Calculated properties

## monoclinic ZnMg4O5 (space group C2/c, No. 15)
hybrid DFT (HSE06) results
calculated band gap Eg: 5.11 eV

## monoclinic BeZnSi2N4(21-2) slab (space group Pc, No. 7)
DFT (r2SCAN) results
E_surf: 2.35 J/m^2

## orthorhombic Ga4RhSr (space group Pmma, No. 51)
DFT (r2SCAN) results
E_f: -0.56 eV/atom

## rhombohedral VZr2CrN4 (space group R-3m, No. 166)
DFT (r2SCAN) results
mean atomic volume: 10.6 Å³/atom